DFT results

Crystal, Symmetry, System, Method, Result, expt.
AcIn4, "Imma, #74", -, r²SCAN+rVV10, shear modulus of elasticity 24 GPa; E 62 GPa, -
BiAlTeO6, "P312, #149", -, r²SCAN, bulk modulus B0 156 GPa, -
Hf7Rh3, "P6_3mc, #186", -, r²SCAN, magnetization M 0.00 μB/atom, -
ordered ZnTe0.8S0.2, "I-4, #82", -, HSE, calculated band gap 2.31 eV, -
CaCuP, P63/mmc, -, r²SCAN, formation energy per atom -1.00 eV atom⁻¹, -
defect chalcopyrite cadmium indium telluride, "I-4, #82", -, HSEsol, calculated lowest direct bandgap 1.65 eV; volumetric mass density 5.84 g/cm³; ΔE vs. competing phases -18 meV atom⁻¹, "smallest direct gap = 1.25 eV, density = 5.9 g/cm³ (defect chalcopyrite)"
Zr2CuSi2, C2/m, (101) surface, r²SCAN, electron work function 3.95 eV, -
In3AsS2, "Pmn2_1, #31", -, r²SCAN+rVV10, atomic volume 28.4 Å³/atom, -
Pd6Ag3Te, "P2/m, #10", -, r²SCAN, volumetric mass density 11.11 g/cm³; ΔE vs. competing phases 40 meV atom⁻¹; atomisation energy per atom 3.67 eV atom⁻¹; total DOS at the Fermi energy 0.41 per eV per atom, -
SbAsTe3, C2/m, -, r²SCAN+rVV10, volumetric mass density 6.12 g/cm³; ΔE vs. competing phases 16 meV atom⁻¹; atomisation energy per atom 2.73 eV atom⁻¹, -
hafnium carbodiimide (Hf(CN2)2), "Pbcn, #60", -, r²SCAN+rVV10, volumetric mass density 4.10 g/cm³; ΔE vs. competing phases 46 meV atom⁻¹; atomisation energy per atom 6.54 eV atom⁻¹, -
CsNdMnS3, Cmcm, -, r²SCAN+rVV10, formation energy per atom -1.80 eV atom⁻¹, -
LaPd7Cu5, "Imm2, #44", -, "r²SCAN, with independent particles", thin-film extinction coefficient (k) at λ = 365 nm 2.99; optical constant n of the film at a wavelength of 365 nm 2.22, -
rubidium difluorophosphate (RbPO2F2), "Pnma, #62", -, GGA-PBEsol, volumetric mass density 2.96 g/cm³; ΔE vs. competing phases 9 meV atom⁻¹, -
raspite-type PWO, -, -, DD-RSH-CAM with spin-orbit coupling, calculated minimum direct energy gap less the fundamental gap with the dielectric-dependent range-separated hybrid DD-RSH-CAM 0.04 eV, -
Th2AsTe, "R-3m, #166", -, PBEsol with the coupling to phonons, electronic specific heat coefficient γ 9.41 mJ/(mol K²), -